Crystal  Symmetry  Case  Method  Result  measured
Hf4Zn2C3  No. 166  -  GGA-PBEsol  formation energy -0.71 eV per atom  -
Sr4P6N12S  No. 217  -  r²SCAN  net magnetic moment 0.00 μB per atom  -
UZrB24  No. 166  hydrogen interstitial  r²SCAN  binding energy of one added H atom -1.29 eV; volume that one added H atom takes up 2.5 Å³; change of the cell's net moment with one H atom added 0.05 μB  -
NbPSe  No. 71  -  r2SCAN+rVV10  shear modulus 83 GPa; Young's modulus 208 GPa  -
GeSi3O8  P3221  -  HSE  calculated band gap 6.97 eV  -
Mo6SbS8  No. 148  -  r²SCAN  formation energy -0.70 eV per atom  -
Pt2TiSn  No. 225  -  r2SCAN+rVV10  formation energy -0.66 eV per atom  -
Na3MgSbSe  No. 129  -  r2SCAN+rVV10  density 3.02 g/cm³; cohesive energy 2.72 eV/atom  -
K2LiAlCl6  No. 164  -  r2SCAN+rVV10  density 2.30 g/cm³; energy above competing phases 16 meV/atom; cohesive energy 3.63 eV/atom  -
Ga9Al7O24  P1  -  r²SCAN  electronic permittivity by r2SCAN 3.49  -
HfF4  No. 12  -  r2SCAN+rVV10  formation energy -3.96 eV per atom  HfF4 (monoclinic, C2/c): formation enthalpy = -461.4 kcal/mol (298 K)
Sr2InN  No. 63  -  r2SCAN+rVV10  calculated band gap 0.00 eV  -